Simulation summary

1. amorphous In-Ga-Zn oxide (In:Ga:Zn = 2:1:3), O atom (bonded to 2 Ga and 1 Zn; 2.61 Å from the defect) at an O vacancy holding one H (charge -1; as H on metal; the missing O was bonded to 2 In and 2 Zn; nearest metals In at 1.4 Å, In at 2.3 Å, Zn at 2.4 Å, Zn at 3.1 Å and Zn at 3.1 Å): DFT (r2SCAN) (remark: not checked against measurements; a learned potential made the glass; it may ionize in a larger cell; metals trap two of the electrons, and in HSE06 such forms are almost never as stable as charge +1; without the cell's charged background, about 0.2 eV higher per unit of positive charge; with the core hole its sign may differ) O 1s binding energy shift in the initial-state approximation, relative to the O mean in the pristine film 0.12 eV, change in the atom's initial-state O 1s binding energy on introducing the defect -0.07 eV
2. amorphous Ga-Zn oxide (Ga:Zn = 1:5), O atom (bonded to 1 Ga and 2 Zn; 2.91 Å from the defect) at an O vacancy holding one H (charge +1; as H on metal; the missing O was bonded to 1 Ga and 3 Zn; nearest metals Ga at 1.8 Å, Zn at 2.0 Å, Zn at 2.5 Å, Zn at 2.7 Å and Ga at 3.2 Å): DFT (r2SCAN) (remark: not checked against measurements; a learned potential made the glass; without the cell's charged background, about 0.2 eV higher per unit of positive charge; with the core hole its sign may differ) O 1s binding energy shift in the initial-state approximation, relative to the O mean in the pristine film 0.22 eV, change in the atom's initial-state O 1s binding energy on introducing the defect 0.15 eV
3. amorphous oxide with a metal composition of In:Ga:Zn = 1:4:1, O atom (bonded to 2 Ga and 1 Zn; 3.37 Å from the defect) at interstitial H (charge +1; as a hydroxyl; nearest metals Ga at 2.4 Å, Zn at 2.5 Å, In at 2.6 Å, In at 2.8 Å and Zn at 3.4 Å): DFT (r2SCAN) (remark: not checked against measurements; a learned potential made the glass; without the cell's charged background, about 0.2 eV higher per unit of positive charge; with the core hole its sign may differ) O 1s binding energy shift in the initial-state approximation, relative to the O mean in the pristine film 0.20 eV, change in the atom's initial-state O 1s binding energy on introducing the defect 0.11 eV
4. amorphous oxide with a metal composition of In:Ga:Zn = 1:3:6, O atom (bonded to 1 In and 3 Zn; 3.47 Å from the defect) at an O vacancy (charge +2; the missing O was bonded to 1 Ga and 3 Zn; nearest metals Zn at 2.3 Å, Zn at 2.5 Å, Zn at 2.6 Å, Ga at 2.8 Å and Zn at 3.2 Å): DFT (r2SCAN) (remark: not checked against measurements; a learned potential made the glass; includes a lasting rearrangement of the glass; without the cell's charged background, about 0.2 eV higher per unit of positive charge; with the core hole its sign may differ) O 1s binding energy shift in the initial-state approximation, relative to the O mean in the pristine film 0.90 eV, change in the atom's initial-state O 1s binding energy on introducing the defect 0.18 eV
5. non-crystalline InGaZnO4, O atom (bonded to 1 In and 2 Ga; 3.14 Å from the defect) at an O vacancy holding one H (charge -1; as H on metal; the missing O was bonded to 2 Ga and 1 Zn; nearest metals Ga at 1.5 Å, Ga at 1.5 Å, Zn at 2.0 Å, Zn at 3.8 Å and In at 3.8 Å): DFT (r2SCAN) (remark: not checked against measurements; a learned potential made the glass; metals trap two of the electrons, and in HSE06 such forms are almost never as stable as charge +1; without the cell's charged background, about 0.2 eV higher per unit of positive charge; with the core hole its sign may differ) O 1s binding energy shift in the initial-state approximation, relative to the O mean in the pristine film 0.40 eV, change in the atom's initial-state O 1s binding energy on introducing the defect 0.04 eV
6. indium gallium oxide (amorphous, 1 In per 5 Ga), O atom (bonded to 1 In and 2 Ga; 2.98 Å from the defect) at interstitial H (charge -1; as H on metal; nearest metals Ga at 1.5 Å, Ga at 2.6 Å, Ga at 2.7 Å, In at 2.8 Å and Ga at 3.1 Å): DFT (r2SCAN) (remark: not checked against measurements; a learned potential made the glass; usually not the lowest form at this charge; includes a lasting rearrangement of the glass; without the cell's charged background, about 0.2 eV higher per unit of positive charge; with the core hole its sign may differ) O 1s binding energy shift in the initial-state approximation, relative to the O mean in the pristine film -0.21 eV, change in the atom's initial-state O 1s binding energy on introducing the defect -0.40 eV
7. gallium zinc oxide (amorphous, 1 Ga per 1 Zn), O atom (bonded to 2 Ga and 2 Zn; 3.72 Å from the defect) at interstitial H (charge +1; as a hydroxyl; nearest metals Ga at 2.4 Å, Zn at 2.4 Å, Ga at 3.0 Å, Zn at 3.1 Å and Zn at 3.5 Å): DFT (r2SCAN) (remark: not checked against measurements; a learned potential made the glass; without the cell's charged background, about 0.2 eV higher per unit of positive charge; with the core hole its sign may differ) O 1s binding energy shift in the initial-state approximation, relative to the O mean in the pristine film 0.60 eV, change in the atom's initial-state O 1s binding energy on introducing the defect -0.03 eV
8. gallium zinc oxide (amorphous, 5 Ga per 1 Zn), O atom (bonded to 2 Ga and 1 Zn; 3.27 Å from the defect) at an O vacancy (charge +2; the missing O was bonded to 3 Ga; nearest metals Ga at 2.2 Å, Ga at 2.4 Å, Ga at 2.5 Å, Ga at 2.5 Å and Ga at 2.8 Å): DFT (r2SCAN) (remark: not checked against measurements; a learned potential made the glass; includes a lasting rearrangement of the glass; without the cell's charged background, about 0.2 eV higher per unit of positive charge; with the core hole its sign may differ) O 1s binding energy shift in the initial-state approximation, relative to the O mean in the pristine film 0.14 eV, change in the atom's initial-state O 1s binding energy on introducing the defect -0.12 eV
9. non-crystalline In2O3, O atom (bonded to 3 In; to 4 In without the defect; 2.04 Å from the defect) at interstitial H (charge -1; as a hydroxyl; nearest metals In at 2.5 Å, In at 2.6 Å, In at 2.6 Å, In at 2.7 Å and In at 3.0 Å): DFT (r2SCAN) (remark: not checked against measurements; a learned potential made the glass; it may ionize in a larger cell; metals trap two of the electrons, and in HSE06 such forms are almost never as stable as charge +1; includes a lasting rearrangement of the glass; without the cell's charged background, about 0.2 eV higher per unit of positive charge; with the core hole its sign may differ) O 1s binding energy shift in the initial-state approximation, relative to the O mean in the pristine film 0.10 eV, change in the atom's initial-state O 1s binding energy on introducing the defect 0.17 eV
10. indium zinc oxide (amorphous, 2 In per 1 Zn), O atom (bonded to 4 In; 3.06 Å from the defect) at an O vacancy holding two H (charge +2; as one H on metal and a hydroxyl; the missing O was bonded to 3 In and 1 Zn; nearest metals In at 2.1 Å, In at 2.1 Å, In at 2.6 Å, Zn at 2.9 Å and In at 3.2 Å): DFT (r2SCAN) (remark: not checked against measurements; a learned potential made the glass; without the cell's charged background, about 0.2 eV higher per unit of positive charge; with the core hole its sign may differ) O 1s binding energy shift in the initial-state approximation, relative to the O mean in the pristine film 0.40 eV, change in the atom's initial-state O 1s binding energy on introducing the defect 0.13 eV
11. amorphous oxide with a metal composition of In:Ga:Zn = 2:1:1, O atom (bonded to 3 In and 1 Ga; 2.48 Å from the defect) at an O vacancy holding one H (charge -1; as H on metal; the missing O was bonded to 3 In and 1 Zn; nearest metals Zn at 1.7 Å, In at 1.9 Å, In at 2.0 Å, In at 2.4 Å and Ga at 3.7 Å): DFT (r2SCAN) (remark: not checked against measurements; a learned potential made the glass; it may ionize in a larger cell; metals trap two of the electrons, and in HSE06 such forms are almost never as stable as charge +1; without the cell's charged background, about 0.2 eV higher per unit of positive charge; with the core hole its sign may differ) O 1s binding energy shift in the initial-state approximation, relative to the O mean in the pristine film 0.21 eV, change in the atom's initial-state O 1s binding energy on introducing the defect -0.14 eV
12. amorphous oxide with a metal composition of In:Ga:Zn = 10:1:1, O atom (bonded to 4 In; 3.83 Å from the defect) at an O vacancy holding one H (charge -1; as H on metal; the missing O was bonded to 4 In; nearest metals In at 1.7 Å, In at 1.9 Å, In at 2.6 Å, In at 2.6 Å and In at 4.0 Å): DFT (r2SCAN) (remark: not checked against measurements; a learned potential made the glass; it may ionize in a larger cell; metals trap two of the electrons, and in HSE06 such forms are almost never as stable as charge +1; without the cell's charged background, about 0.2 eV higher per unit of positive charge; with the core hole its sign may differ) O 1s binding energy shift in the initial-state approximation, relative to the O mean in the pristine film 0.34 eV, change in the atom's initial-state O 1s binding energy on introducing the defect 0.13 eV
13. amorphous oxide with a metal composition of In:Ga:Zn = 5:1:6, O atom (bonded to 1 Ga and 2 Zn; 2.93 Å from the defect) at interstitial H (charge -1; as a hydroxyl; nearest metals In at 2.7 Å, Zn at 2.7 Å, Ga at 2.8 Å, Zn at 2.8 Å and Zn at 3.3 Å): DFT (r2SCAN) (remark: not checked against measurements; a learned potential made the glass; it may ionize in a larger cell; metals trap two of the electrons, and in HSE06 such forms are almost never as stable as charge +1; without the cell's charged background, about 0.2 eV higher per unit of positive charge; with the core hole its sign may differ) O 1s binding energy shift in the initial-state approximation, relative to the O mean in the pristine film -0.36 eV, change in the atom's initial-state O 1s binding energy on introducing the defect -0.18 eV
14. indium zinc oxide (amorphous, 1 In per 3 Zn), O atom (bonded to 5 Zn; to 4 Zn without the defect; 2.47 Å from the defect) at an O vacancy holding one H (charge -1; as H on metal; the missing O was bonded to 1 In and 3 Zn; nearest metals Zn at 1.3 Å, In at 2.0 Å, Zn at 2.1 Å, Zn at 2.3 Å and Zn at 3.1 Å): DFT (r2SCAN) (remark: not checked against measurements; a learned potential made the glass; it may ionize in a larger cell; metals trap two of the electrons, and in HSE06 such forms are almost never as stable as charge +1; without the cell's charged background, about 0.2 eV higher per unit of positive charge; with the core hole its sign may differ) O 1s binding energy shift in the initial-state approximation, relative to the O mean in the pristine film -0.13 eV, change in the atom's initial-state O 1s binding energy on introducing the defect 0.05 eV
15. amorphous In-Ga oxide (In:Ga = 1:1), O atom (bonded to 3 In and 1 Ga; to 2 In and 1 Ga without the defect; 2.85 Å from the defect) at an O vacancy holding two H (charge +2; as one H on metal and a hydroxyl; the missing O was bonded to 3 In and 1 Ga; nearest metals In at 2.0 Å, In at 2.2 Å, Ga at 2.4 Å, In at 2.8 Å and In at 3.8 Å): DFT (r2SCAN) (remark: not checked against measurements; a learned potential made the glass; without the cell's charged background, about 0.2 eV higher per unit of positive charge; with the core hole its sign may differ) O 1s binding energy shift in the initial-state approximation, relative to the O mean in the pristine film 0.35 eV, change in the atom's initial-state O 1s binding energy on introducing the defect 0.14 eV
16. amorphous In-Ga-Zn oxide (In:Ga:Zn = 2:1:2), O atom (bonded to 1 In, 1 Ga and 2 Zn; 2.85 Å from the defect) at an O vacancy holding one H (charge +1; as H on metal; the missing O was bonded to 2 In and 1 Ga; nearest metals In at 2.0 Å, Ga at 2.0 Å, In at 2.1 Å, Ga at 3.2 Å and Zn at 3.6 Å): DFT (r2SCAN) (remark: not checked against measurements; a learned potential made the glass; includes a lasting rearrangement of the glass; without the cell's charged background, about 0.2 eV higher per unit of positive charge; with the core hole its sign may differ) O 1s binding energy shift in the initial-state approximation, relative to the O mean in the pristine film 0.35 eV, change in the atom's initial-state O 1s binding energy on introducing the defect -0.13 eV
17. amorphous oxide with a metal composition of In:Ga:Zn = 2:3:1, O atom (neighbours Ga at 1.80 Å (which has 5 O), In at 2.03 Å (6 O), In at 2.11 Å (6 O); 3.92 Å from the defect) at an O vacancy (charge 0; the missing O was bonded to 1 In, 1 Ga and 2 Zn; nearest metals Ga at 1.3 Å, Zn at 1.8 Å, Zn at 1.9 Å, In at 2.4 Å and In at 3.3 Å): DFT (r2SCAN) (remark: not checked against measurements; a learned potential made the glass; with the core hole its sign may differ) O 1s binding energy shift in the initial-state approximation, relative to the O mean in the pristine film -1.21 eV, change in the atom's initial-state O 1s binding energy on introducing the defect -1.23 eV
18. indium zinc oxide (amorphous, 1 In per 1 Zn), O atom (bonded to 1 In and 3 Zn; 3.04 Å from the defect) at interstitial H (charge -1; as a hydroxyl; nearest metals In at 2.2 Å, Zn at 2.3 Å, Zn at 2.3 Å, Zn at 2.5 Å and Zn at 2.8 Å): DFT (r2SCAN) (remark: not checked against measurements; a learned potential made the glass; it may ionize in a larger cell; metals trap two of the electrons, and in HSE06 such forms are almost never as stable as charge +1; without the cell's charged background, about 0.2 eV higher per unit of positive charge; with the core hole its sign may differ) O 1s binding energy shift in the initial-state approximation, relative to the O mean in the pristine film -0.18 eV, change in the atom's initial-state O 1s binding energy on introducing the defect -0.09 eV
19. amorphous In-Ga oxide (In:Ga = 1:2), O atom (bonded to 1 In and 3 Ga; 3.06 Å from the defect) at an O vacancy holding one H (charge +1; as H on metal; the missing O was bonded to 2 In and 1 Ga; nearest metals Ga at 1.7 Å, In at 2.1 Å, In at 2.3 Å, Ga at 3.4 Å and Ga at 3.5 Å): DFT (r2SCAN) (remark: not checked against measurements; a learned potential made the glass; without the cell's charged background, about 0.2 eV higher per unit of positive charge; with the core hole its sign may differ) O 1s binding energy shift in the initial-state approximation, relative to the O mean in the pristine film 0.47 eV, change in the atom's initial-state O 1s binding energy on introducing the defect 0.21 eV
20. amorphous In-Ga-Zn oxide (In:Ga:Zn = 4:1:1), O atom (bonded to 3 In; 3.68 Å from the defect) at interstitial H (charge +1; as a hydroxyl; nearest metals Zn at 2.4 Å, Zn at 2.5 Å, In at 2.6 Å, Ga at 2.6 Å and Ga at 2.8 Å): DFT (r2SCAN) (remark: not checked against measurements; a learned potential made the glass; without the cell's charged background, about 0.2 eV higher per unit of positive charge; with the core hole its sign may differ) O 1s binding energy shift in the initial-state approximation, relative to the O mean in the pristine film -0.66 eV, change in the atom's initial-state O 1s binding energy on introducing the defect 0.15 eV
21. indium gallium oxide (amorphous, 2 In per 1 Ga), O atom (bonded to 3 In and 1 Ga; 2.56 Å from the defect) at an O vacancy (charge 0; the missing O was bonded to 4 In; nearest metals In at 1.8 Å, In at 1.9 Å, In at 2.4 Å, In at 2.5 Å and Ga at 3.5 Å): DFT (r2SCAN) (remark: not checked against measurements; a learned potential made the glass; with the core hole its sign may differ) O 1s binding energy shift in the initial-state approximation, relative to the O mean in the pristine film 0.42 eV, change in the atom's initial-state O 1s binding energy on introducing the defect 0.25 eV
22. indium zinc oxide (amorphous, 1 In per 5 Zn), O atom (bonded to 2 In and 2 Zn; 2.97 Å from the defect) at an O vacancy holding one H (charge -1; as H on metal; the missing O was bonded to 2 In and 2 Zn; nearest metals Zn at 1.8 Å, In at 2.3 Å, In at 2.4 Å, Zn at 2.7 Å and Zn at 3.6 Å): DFT (r2SCAN) (remark: not checked against measurements; a learned potential made the glass; it may ionize in a larger cell; metals trap two of the electrons, and in HSE06 such forms are almost never as stable as charge +1; without the cell's charged background, about 0.2 eV higher per unit of positive charge; with the core hole its sign may differ) O 1s binding energy shift in the initial-state approximation, relative to the O mean in the pristine film 0.03 eV, change in the atom's initial-state O 1s binding energy on introducing the defect -0.04 eV
23. amorphous In-Ga oxide (In:Ga = 3:1), O atom (bonded to 3 In and 1 Ga; 3.52 Å from the defect) at an O vacancy (charge +2; the missing O was bonded to 3 In; nearest metals In at 2.4 Å, In at 2.6 Å, In at 2.8 Å, In at 2.8 Å and Ga at 2.9 Å): DFT (r2SCAN) (remark: not checked against measurements; a learned potential made the glass; without the cell's charged background, about 0.2 eV higher per unit of positive charge; with the core hole its sign may differ) O 1s binding energy shift in the initial-state approximation, relative to the O mean in the pristine film -0.05 eV, change in the atom's initial-state O 1s binding energy on introducing the defect 0.06 eV
24. amorphous In-Ga-Zn oxide (In:Ga:Zn = 3:2:1), O atom (bonded to 3 In and 1 Ga; 3.98 Å from the defect) at an O vacancy with one H 6.8 Å away (charge +1; as H on metal; the missing O was bonded to 2 In, 1 Ga and 1 Zn; the metals nearest to the vacant site are Zn at 1.9 Å, In at 1.9 Å, Ga at 2.3 Å, In at 2.5 Å and In at 3.4 Å): DFT (r2SCAN) (remark: not checked against measurements; a learned potential made the glass; includes a lasting rearrangement of the glass; without the cell's charged background, about 0.2 eV higher per unit of positive charge; with the core hole its sign may differ) O 1s binding energy shift in the initial-state approximation, relative to the O mean in the pristine film -0.06 eV, change in the atom's initial-state O 1s binding energy on introducing the defect -0.17 eV
25. indium zinc oxide (amorphous, 5 In per 1 Zn), O atom (neighbours In at 2.01 Å (which has 6 O), In at 2.12 Å (6 O), In at 2.16 Å (5 O); 2.68 Å from the defect) at interstitial H (charge -1; as H on metal; nearest metals In at 1.8 Å, Zn at 1.9 Å, In at 2.8 Å, Zn at 2.9 Å and In at 2.9 Å): DFT (r2SCAN) (remark: not checked against measurements; a learned potential made the glass; usually not the lowest form at this charge; without the cell's charged background, about 0.2 eV higher per unit of positive charge; with the core hole its sign may differ) O 1s binding energy shift in the initial-state approximation, relative to the O mean in the pristine film -0.58 eV, change in the atom's initial-state O 1s binding energy on introducing the defect -0.68 eV
26. amorphous oxide with a metal composition of In:Ga:Zn = 3:1:1, O atom (bonded to 1 In, 1 Ga and 2 Zn; 2.57 Å from the defect) at an O vacancy with one H 3.6 Å away (charge -1; as H on metal; the missing O was bonded to 2 In and 1 Zn; the metals nearest to the vacant site are In at 1.6 Å, In at 2.1 Å, In at 2.2 Å, Zn at 2.6 Å and Zn at 3.1 Å): DFT (r2SCAN) (remark: not checked against measurements; a learned potential made the glass; it may ionize in a larger cell; metals trap two of the electrons, and in HSE06 such forms are almost never as stable as charge +1; without the cell's charged background, about 0.2 eV higher per unit of positive charge; with the core hole its sign may differ) O 1s binding energy shift in the initial-state approximation, relative to the O mean in the pristine film 0.18 eV, change in the atom's initial-state O 1s binding energy on introducing the defect 0.17 eV
27. non-crystalline Ga2O3, O atom (bonded to 3 Ga; 3.00 Å from the defect) at interstitial H (charge -1; as H on metal; nearest metals Ga at 1.7 Å, Ga at 1.9 Å, Ga at 2.8 Å, Ga at 3.2 Å and Ga at 3.3 Å): DFT (r2SCAN) (remark: not checked against measurements; a learned potential made the glass; usually not the lowest form at this charge; without the cell's charged background, about 0.2 eV higher per unit of positive charge; with the core hole its sign may differ) O 1s binding energy shift in the initial-state approximation, relative to the O mean in the pristine film -0.32 eV, change in the atom's initial-state O 1s binding energy on introducing the defect -0.10 eV
28. amorphous oxide with a metal composition of In:Ga:Zn = 1:1:2, O atom (bonded to 1 In, 1 Ga and 1 Zn; 3.49 Å from the defect) at interstitial H (charge -1; as a hydroxyl; nearest metals Zn at 2.5 Å, Zn at 2.6 Å, Ga at 2.7 Å, In at 2.9 Å and Zn at 3.0 Å): DFT (r2SCAN) (remark: not checked against measurements; a learned potential made the glass; metals trap two of the electrons, and in HSE06 such forms are almost never as stable as charge +1; includes a lasting rearrangement of the glass; without the cell's charged background, about 0.2 eV higher per unit of positive charge; with the core hole its sign may differ) O 1s binding energy shift in the initial-state approximation, relative to the O mean in the pristine film 0.34 eV, change in the atom's initial-state O 1s binding energy on introducing the defect 0.14 eV
29. amorphous oxide with a metal composition of In:Ga:Zn = 1:2:1, O atom (bonded to 2 In and 1 Ga; 2.10 Å from the defect) at interstitial H (charge -1; as a hydroxyl; nearest metals Ga at 2.5 Å, Ga at 2.5 Å, Ga at 2.8 Å, In at 2.8 Å and In at 3.0 Å): DFT (r2SCAN) (remark: not checked against measurements; a learned potential made the glass; it may ionize in a larger cell; metals trap two of the electrons, and in HSE06 such forms are almost never as stable as charge +1; includes a lasting rearrangement of the glass; without the cell's charged background, about 0.2 eV higher per unit of positive charge; with the core hole its sign may differ) O 1s binding energy shift in the initial-state approximation, relative to the O mean in the pristine film 0.26 eV, change in the atom's initial-state O 1s binding energy on introducing the defect 0.12 eV
30. gallium zinc oxide (amorphous, 2 Ga per 1 Zn), O atom (bonded to 3 Ga; 2.82 Å from the defect) at interstitial H (charge -1; as a hydroxyl; nearest metals Zn at 2.3 Å, Ga at 2.4 Å, Ga at 2.5 Å, Zn at 2.6 Å and Ga at 3.3 Å): DFT (r2SCAN) (remark: not checked against measurements; a learned potential made the glass; it may ionize in a larger cell; metals trap two of the electrons; without the cell's charged background, about 0.2 eV higher per unit of positive charge; with the core hole its sign may differ) O 1s binding energy shift in the initial-state approximation, relative to the O mean in the pristine film 0.34 eV, change in the atom's initial-state O 1s binding energy on introducing the defect -0.22 eV